With PBEsol (partly with r2SCAN force constants) + T-matrix and Boltzmann transport, we obtain for C_Mg in periclase (magnesium oxide) (Q = -2 e, N_unpaired = 2, C shifted off the lattice site (quasi-interstitial with adjacent vacancy), free-carrier scattering omitted, N_defect = 1 x 10^20 cm^-3) (remark: the same calculation in r2SCAN missed its lab check on dopants that give free carriers; the defect's scattering is probably a little low; leaves out scattering by the defect's spin or reorientation) a LTC at 300 K with a 20 nm boundary MFP of 14.0 W/mK, a LTC at 300 K with a 100 nm boundary MFP of 19.8 W/mK and a LTC at 300 K with a 1000 nm boundary MFP of 24.8 W/mK.
Calculations on NH2 adsorbed on bare α-quartz SiO2(0001), closed by siloxane bridges (coverage 0.70 per nm², intact) with r2SCAN+rVV10 yield a distortion energy of the surface on adsorption of 0.01 eV, an adsorbate deformation energy of 0.00 eV, an interaction energy of adsorbate and substrate frozen in their adsorbed geometries of -0.18 eV, a nonlocal vdW term of the adsorption energy of -0.08 eV, a zero-point energy change upon adsorption (ΔZPE) of 0.04 eV and a largest harmonic wavenumber of the adsorbed species of 3452 cm⁻¹.
Calculations on Zn_Al in yttrium aluminum garnet (YAG) (Wyckoff position 24d, coordinated by 4 O at an average distance of 1.77 Å) with hybrid DFT (HSE06) (remark: a further charge may be stable; not checked against measurements) yield a lowest charge state that is stable of -1 e.
Calculations on Al-doped polar orthorhombic Hf0.5Zr0.5O2 (Pca2₁) with Al on 6.25% of cation sites and charge-compensating vacancies on 1.56% of O sites (fully relaxed, one Hf15Zr15Al2O63 SQS, lowest unconstrained polarization switching pathway found for 32 f.u.) with HSE06 on r2SCAN+rVV10 geometries yield a calculated band gap (at the transition state) of 5.17 eV.
Calculations on the initial uptake of (2,4-dimethylpentadienyl)(ethylcyclopentadienyl)ruthenium with no inhibitor on Cu2O(100) (native Cu oxide model, 5.6 bridging OH/nm²) vs. a-SiO2 (4.1 OH/nm²) (at 10 Pa precursor) with transition-state theory on rev-vdW-DF2//r2SCAN+rVV10 (no better than guessing on published processes) (remark: this method missed its lab check on sticking probabilities; first steps on ideal surfaces, not a film's selectivity; one patch of a glass that a learned potential made; the limits are for a further step that takes 1 s or no time; the slab has a lower form; this approach missed its lab check on selectivity; uptake on SiO2 is rough; uptake on oxidised Cu may be too low) yield a lower bound of log10 of the oxidized-Cu-to-SiO2 uptake-rate ratio at 150 °C of -10.4 and an upper limit of log10 of the uptake rate on oxidised Cu over that on SiO2 at 150 °C of -1.0.
With CCSD(T)//ωB97X-D3(BJ), we obtain for the gas-phase dissociation SiMe2(NEtMe) → SiMe2 + NEtMe (remark: not checked against measurements) a bond dissociation energy at 0 K of 2.89 eV.
With PBEsol ΔSCF on r2SCAN+rVV10 geometries, we obtain for a surface Si atom (bonded to 4 Ni and Si, and to C of the adsorbate; 0.2 Å above the adsorbate-free surface's top heavy atom; one of 2 alike) beside reacted GaEt3 (split into C2H5Ga (on Ni) and 2 × C2H5 (on Si)) on bare NiSi(010), in the setting Pnma, whose b is the shortest axis (coverage 0.89 per nm²) (remark: its lab check passed, but had no case like this; the thin slab distorts; the surface is metastable, as it has a lower form; other products may be lower) an EB(Si 2p3/2) (EF = 0, calibrated to one experimental line) of 99.40 eV and a Si 2p3/2 binding energy shift relative to the substrate peak of -0.37 eV.
With r2SCAN+rVV10, we obtain for one Al atom on free-standing graphene with a 21.8° tilt boundary of pentagons and heptagons (at the transition state for passing through) an atom–sheet distance, measured from the sheet's mid-plane of 0.02 angstrom, a Bader charge on the Al atom of 2.43 e, a m_Hirshfeld(Al) of 0.00 Bohr magnetons, a total magnetic moment of 0 Bohr magnetons, a d_min(Al–C) of 1.76 angstrom and a sheet distortion energy (E_dist) of 7.33 eV.
With r2SCAN ΔSCF, we obtain for a Ga atom (with a share of the trapped electrons; neighbours O at 1.82, 1.95 and 1.95 Å; nearest metal Zn at 2.81 Å; 1.39 Å from the defect) at an O vacancy (charge 0; the missing O was bonded to 2 In, 1 Ga and 1 Zn; nearest metals Ga at 1.4 Å, In at 2.0 Å, Zn at 2.5 Å, In at 2.7 Å and Zn at 3.2 Å) in a-InGaZnO4 (remark: not checked against measurements; a learned potential made the glass) a Ga 2p XPS binding energy shift vs. the mean over Ga atoms in the defect-free film of -0.61 eV.
With LAK on r2SCAN geometries, we obtain for an O atom (bonded to 2 In and 1 Ga; 3.29 Å from the defect) at interstitial H (charge -1; as H on metal; nearest metals In at 1.8 Å, In at 2.1 Å, Ga at 2.9 Å, In at 3.0 Å and Ga at 3.4 Å) in amorphous In-Ga-Zn oxide (In:Ga:Zn = 2:3:1) (remark: such values missed their lab check; a learned potential made the glass; usually not the lowest form at this charge) an oxygen-17 quadrupolar coupling C_Q of 4.11 MHz.
Calculations on an osmium film strained to the in-plane lattice constant of bare, tungsten-terminated WC(0001) (2 ML coverage) with r2SCAN+rVV10 yield an E_vac − EF of 5.02 eV, a minimum first-layer–substrate W distance of 2.76 angstrom, a first-layer Bader charge per atom of -0.23 e, an abs(ms) per atom in the topmost layer, Hirshfeld partitioning of 0.00 Bohr magnetons and an εd − EF (top layer) of -1.53 eV.
Calculations on aqueous [Ru(C2H8N2)2(H2O)2]³⁺ (octahedral, doublet, ligand bound by 4 amine N; ligand, in any protonation state: ethylenediamine) with ωB97M-V/SMD//B3LYP-D4 with no outer waters yield a Ru partial atomic charge (IAO) of 1.24 e, a mean intrinsic atomic orbital charge per ethylenediamine ligand of 0.66 e, an average H2O ligand charge (IAO) of 0.21 e, an IAO charge on the most positive H of 0.451 e and an integrated spin density on Ru of 1.00.
With rev-vdW-DF2, we obtain for the Ti_Pt defect 4.0 Å beneath the Si-terminated (011) surface of PtSi (axes chosen so that b < a < c) a Ti z-coordinate relative to the top atoms of the clean slab (positive towards vacuum) of -3.74 angstrom, a displacement Δr of Ti from its nominal lattice site of 0.30 angstrom, a minimum Ti–Si interatomic distance of 2.49 angstrom, a minimum Ti–Pt interatomic distance of 2.77 angstrom, a Ti Bader charge of 1.20 e and a largest host-lattice atomic displacement u_max of 0.18 angstrom.
With r2SCAN+rVV10 on rev-vdW-DF2 geometries, we obtain for an ordered monolayer of the thiol C11H24S (R-SH → RS* + ½ H2, R = undecyl) on bare W(110) surface (molecules packed at 4.04 per nm², 2 to a cell) (remark: this kind of calculation missed its lab check; such changes were mostly too negative) a work function difference (coated minus uncoated) of -2.14 eV.
With DFT (r2SCAN), we obtain for Se on O's site in HfO2 [Pca21] (on the 4a site with 3 Hf + 1 O neighbours at a mean 2.21 Å) a minimum Se–O interatomic distance in charge state +4 of 1.81 angstrom, a Se off-site displacement, q = +4 of 1.27 angstrom, a minimum Se–O interatomic distance in charge state +2 of 1.90 angstrom, a Se off-site displacement, q = +2 of 0.15 angstrom, a minimum Se–Hf interatomic distance in charge state 0 of 2.42 angstrom and a Se off-site displacement, q = 0 of 0.43 angstrom.
Calculations on gaseous AgCl⁺ (doublet, cation of: silver monochloride) with ωB97X-D3(BJ) yield a silver–chlorine distance of 2.479 angstrom.